Calculations on orthorhombic NiMo2O7 (Pbcn, orthorhombic) with r2SCAN+U+rVV10 (remark: the magnetic order is undecided) yield a largest atomic magnetic moment of 1.70 μ_B, a spontaneous magnetization of 0.20 T and a min(E_non-FM) − E_FM of 0.0 meV per magnetic atom.

With r2SCAN+rVV10, we obtain for Pt2Ga2Te5 (P-3m1) a cell volume per atom of 26.2 Å3/atom.